FeHfH (Pmma) by SevenNet-l3i5 (machine-learned potential) (remark: without LO-TO splitting) → highest zone-center phonon frequency 1393 cm⁻¹